DFT results

At the PBEsol level, tetragonal PtS (+0.5% axial strain in the [001] direction) shows a mean transverse normal strain of -0.253 %.